When tetragonal strontium copper antimonide (SrCu2Sb2) (space group No. 115) is calculated with DFT-LDA, the volume is 22.9 Å³ per atom. We ran CHGNet 0.3.0 (machine-learned potential) on matlockite-type BaFI and found that its lowest optical phonon at the zone centre (negative if imaginary) is 49.38 cm⁻¹.